Computed values

Be substituting for W in amorphous W39Si23N38, unweighted average over sites
functional: r²SCAN
remark: not checked against measurements; a learned potential made the glass; sites were chosen for an easy hop of the host's atom
migration barrier into a neighboring W vacancy: 0.54 eV